According to DFT-PBEsol, Sr3MgN [Pm-3m] has a density of states within about 0.2 eV of the Fermi energy of 0.761 states/eV per atom, a G_Hill of 23.49 GPa, an isotropic Young's modulus in the Voigt–Reuss–Hill (VRH) scheme of 57.76 GPa, an elastic stiffness constant C11 of 65.55 GPa, an elastic stiffness constant C12 of 20.61 GPa and an elastic stiffness constant C44 of 24.20 GPa.